Calculated properties

compound & case & method & remark & result \\
\hline
a-SiO$_2$ functionalized with OH at 4.1 groups/nm² & N atom (in C7H11NZr; bonded to 2 C and Zr; accepting an H bond from O) of the adsorbed product of the step O-H* + O-Zr(C5H5)(NMe2)2* → (O)2Zr(C5H5)(NMe2)* + HNMe2 (earlier: ZrCp(NMe2)3 binds at O-H and loses NMe2 as HNMe2), coverage = 0.69/nm2 & r²SCAN+rVV10 & one small patch, and a learned potential made the glass; the surface is metastable, as it has a lower form; the product may have lower forms & shortest N–C bond length 1.46 Å; max. N-C bond distance 1.47 Å; interatomic distance between bonded N and Zr atoms 2.09 Å; r(H···A) as hydrogen-bond acceptor from O–H 1.79 Å; height relative to the topmost heavy atom of the surface before adsorption 1.4 Å \\
hydroxylated m-HfO$_2$($\bar{1}$11) slab with 2.3 singly coordinated and 2.3 bridge-bonded OH groups per nm² of surface & N atom (in C9H24HfN3O3; bonded to 2 C and Hf, and to Hf of the surface; one of 2 alike) of the adsorbed product of the step O-Hf(NEtMe)3* + O3 → O-Hf(NEtMe)2(NMeCHMe-OOOH)* (earlier: Hf(NEtMe)4 binds at O-H and loses NEtMe as HNEtMe), coverage = 0.76/nm2 & r²SCAN+rVV10 & the product may have lower forms & shortest N–C bond length 1.48 Å; max. N-C bond distance 1.50 Å; interatomic distance between bonded N and Hf atoms 2.20 Å; N–Hf bond length to the surface 2.42 Å; height relative to the topmost heavy atom of the surface before adsorption 0.8 Å \\
bare amorphous InGaZnO$_4$ substrate & N atom (bonded to 2 C and Hf, and to Ga of the surface) of intact adsorbed Hf(NMe2)4, coverage = 0.86/nm2 & r²SCAN+rVV10 & one small patch, and a learned potential made the glass; partly dissociated, with a bond stretched by over 18% & shortest N–C bond length 1.47 Å; max. N-C bond distance 1.48 Å; interatomic distance between bonded N and Hf atoms 2.29 Å; N–Ga bond length to the surface 2.05 Å; height relative to the topmost heavy atom of the surface before adsorption 0.0 Å \\
clean Mo(110) & N atom (in C10H24MoN3; bonded to 2 C and Mo) of reacted Mo(NtBu)2(NMe2)2 (split into C10H24MoN3 (on Mo) and C2H6N (on Mo)), coverage = 0.65/nm2 & r²SCAN+rVV10 & other products may be lower & shortest N–C bond length 1.44 Å; max. N-C bond distance 1.45 Å; interatomic distance between bonded N and Mo atoms 1.99 Å; height relative to the topmost heavy atom of the surface before adsorption 3.3 Å \\
O(2×2)/Ru(0001) surface with hcp-site O at 1/4 ML coverage & N atom (bonded to 2 C and Hf, and to Ru of the surface; one of 2 alike) of intact adsorbed Hf(NMe2)4, coverage = 0.99/nm2 & r²SCAN+rVV10 & - & shortest N–C bond length 1.47 Å; max. N-C bond distance 1.48 Å; interatomic distance between bonded N and Hf atoms 2.37 Å; N–Ru bond length to the surface 2.26 Å; height relative to the topmost heavy atom of the surface before adsorption 1.1 Å \\